reaction Ir(C2H4)2(Cp)* → Ir(C2H4)(Cp)* + C2H4* on Ir(111) precovered with 1.2 (Cp) per nm², supercell area of 1.61 nm²; RPBE//rev-vdW-DF2 (remark: no saddle was found on the path; it binds differently on the clean surface; the clean surface's value is doubtful); ΔE_max of the proposed path (covered − clean surface, gas-phase reference) 0.44 eV